Simulation summary

A surface Y atom (bonded to 5 O and F, and to Cl of the adsorbate; 1.4 Å below the adsorbate-free surface's top heavy atom; one of 2 alike) beside reacted MoO2Cl2 (split into ClMoO2 (on O and Y) and Cl (on Y)) on fluorinated bixbyite-type Y$_{2}$O$_{3}$(111) with 3.1 F atoms/nm² in bridge sites (at a coverage of 0.52/nm²) was studied in r2SCAN ΔSCF on r2SCAN+rVV10 geometries (remark: its lab check passed, but had no case like this; its calibration, in a metal, may not carry over; other products may be lower; less sure for a transition metal in a compound), where its E$_{B}$(Y 3d5/2) (adsorbate-free surface E$_{vac}$ = 0, calibrated to one experimental line) equals 161.58 eV.